First-principles data

Task: estimate the optB86b-vdW result for CdPbO$_{2}$ (P4mm) (remark: doubtful: it includes the strain energy of another functional's geometry).
Answer: ΔH$_{f}$ -1.03 eV/atom

Q: What does MACE-MPA-0+D3(BJ) (machine-learned potential) give for BeZnSe2 (R3m)?
A: The ΔH$_{f}$ is -0.69 eV/atom.

Q: What does PBE+D3(BJ) give for CuScAsCl (R3m)?
A: The ΔH$_{f}$ is -0.67 eV/atom.

Task: estimate the DFT-PBE result for Ag4I3Cl (Pm-3m).
Answer: electron effective mass 0.30 m_0

Task: estimate the PET-OMAD-S+D3(BJ) (machine-learned potential) result for Bi$_{2}$Sb$_{2}$Se$_{3}$STe$_{2}$ (Cm).
Answer: G$_{VRH}$ 23.87 GPa, VRH Young's modulus 61.11 GPa, maximum zone-centre vibrational frequency of the computational cell 224.9 cm^-1, ΔE vs. Pm order -1.759 meV/atom and Poisson's ratio from the Hill-averaged bulk and shear moduli 0.280

Task: estimate the DFT (r2SCAN) result for RuPt (P$\bar{6}$m2).
Answer: V/N 14.5 A^3/atom

Q: What does DFT-PBEsol give for PbCdS$_{2}$O$_{6}$ (Pm) (+3% uniaxial deformation along [001])?
A: The average Poisson strain is -0.861 %.

Q: What does DFT (r2SCAN) give for Ni$_{3}$Au$_{2}$Cd$_{3}$ (Pmmm) (shear strain of +2.25% between the [100] and [001] directions)?
A: The computed E$_{g}$ is 0.00 eV.

Task: estimate the PBE+D3(BJ) result for SnSiO4 (P2) (+1.5% uniaxial strain along [100]).
Answer: reciprocal of the direction-averaged inverse hole effective mass 4.532 m_0

Task: estimate the RPBE result for AlBiFe2O6 (R3) (uniaxial strain ε = +3% along [0001]).
Answer: total magnetic moment per atom 0.00 μB per atom

Q: What does PET-OMat-S (machine-learned potential) give for Ru$_{4}$HfNbSi$_{4}$ (P4/mmm)?
A: The ΔH$_{f}$ is -0.55 eV/atom.

Q: What does DFT (r2SCAN) give for SnGeTi2O8 (P3) (under 3 GPa)?
A: The V/N is 19.4 A^3/atom.

Task: estimate the DFT-PBE result for KCaBr$_{2}$I (Pmma).
Answer: theoretical density 2.988 g/cm^3, avg. NN distance r$_{NN}$ 3.025 angstrom, length of lattice vector a 8.427 angstrom, unit-cell parameter b 5.684 angstrom, cell length c 8.488 angstrom and average distance from the K site to its 11 nearest neighbors 4.089 angstrom

Task: estimate the DFT-PBE result for La$_{2}$NiLiSb$_{4}$ (P$\bar{4}$m2) (+1% biaxial strain parallel to (100)).
Answer: computed E$_{g}$ 0.00 eV

Task: estimate the DFT (r2SCAN) result for TaNb$_{5}$P$_{6}$ (Imm2).
Answer: density of states within about 0.4 eV of the Fermi energy 0.217 states/eV per atom

Q: What does DFT-PBE give for NaMgSb (P4/nmm) (remark: without LO-TO splitting)?
A: The ω$_{max}$(Γ) is 274 cm^-1.